| compound | symmetry | case | method | remark | eigenvalue of A(²⁹Si) closest to zero [MHz] | ²⁹Si A-tensor principal component of second-largest magnitude [MHz] | largest-magnitude principal value of the ²⁹Si hyperfine tensor [MHz] |
|---|---|---|---|---|---|---|---|
| 4H-carborundum | No. 186 | carbon-silicon pair (CSi–SiC), 4H polytype, charge +1, spin 1/2, on the hexagonal site of C and the quasi-cubic site of Si, about Cs symmetry, nucleus: Si with 4 C at 1.88 to 1.90 Å, 4.84 Å from the atom with the most spin, mean of 2 alike | HSE06 | rough, as it's sensitive to the k-mesh; the isotropic part lacks core polarization | -0.68 | 12.2 | 12.7 |